DFT results

Q: What does rev-vdW-DF2 give for the band of the Ru-F stretch of F bonded to Ru and W (mixed with the skeletal bend at W bonded to five F and O; 2 modes per cell) at the reacting site after the step WF6 → WF5* + F* on O/Ru(0001) at θ = 1/4 ML, hcp hollow sites, (2×2) (in-plane cell area of 1.0 nm²) (remark: not checked against measurements; the product may have lower forms)?
A: The IR band intensity per simulation cell (electric field along the surface normal) is 1.3 km/mol.